According to DFT (r2SCAN), ordered Mg₀.₅Hg₀.₅InF₅ (P1̄) has a m_e* of 0.53 mₑ.